Simulation summary

formula  symmetry  method  calculated whole band gap of the insulating spin [eV]
Ni7(PO4)6  P-1  r2SCAN+U  3.47
Ca$_6$InO$_8$  Fm$\bar{3}$m  r²SCAN  4.45
RbPdTeO6  P312  r²SCAN  2.26
InPu$_2$F$_8$  Cm  r2SCAN+U  3.20
CsCaFe$_2$Cl$_8$  C2/m  r2SCAN+U+rVV10  5.37
Cs3As2  C2/c  r2SCAN+rVV10  1.31
CuAmOSe  P4/nmm  r²SCAN  1.96
Rb2YNp3O12  C2/m  r²SCAN  1.35
Bi3AmS6  P21/m  r2SCAN+rVV10  1.65
BiCu$_2$RuO$_6$  C2/c  r²SCAN  0.59
Tl$_2$CeU$_2$S$_6$  C2/m  r2SCAN+rVV10  2.51
K$_3$Ce$_3$CrS$_8$  R$\bar{3}$m  r2SCAN+rVV10  2.58
Li$_2$RhO$_3$  Fddd  r²SCAN  2.57
Ba2USe2S2  I4/mmm  r2SCAN+rVV10  2.12
SrSc$_3$(BO$_3$)$_4$  R32  r²SCAN  5.26
Li4AgU3S8  R-3m  r²SCAN  2.05
Cu2HgMnS4  I-42m  r²SCAN  1.44
MnNp$_3$N$_6$  Cmc2$_1$  r²SCAN  2.43
spinel Ni$_3$O$_4$  -  r2SCAN+U  3.89
Ac2MnScO6  P4/mmm  r2SCAN+U  4.06
Pt$_2$ScO$_6$  P$\bar{3}$1m  r²SCAN  2.30
InCr4S8  F-43m  r²SCAN  1.26
BaSrCaFeO$_6$  F$\bar{4}$3m  r2SCAN+U  1.95
Rb$_2$CePaTe$_4$  P2/m  r2SCAN+rVV10  1.98